DFT-r2SCAN run on amorphous InGaZnO4 (a-InGaZnO4), Zn atom (with a share of the trapped electrons; neighbours O at 2.02, 2.02 and 2.03 Å; nearest metal In at 2.50 Å; 5.41 Å from the defect) at an O vacancy holding one H (charge -1; as H on metal; the missing O was bonded to 1 In and 3 Zn; nearest metals Zn at 1.7 Å, Zn at 1.9 Å, Zn at 2.6 Å, In at 3.1 Å and Ga at 3.3 Å) (remark: a learned potential made the glass; metals trap two of the electrons, and in HSE06 such forms are almost never as stable as charge +1) finished: gain of s electrons in the atom's sphere (relative to the same atom without the defect) = 0.10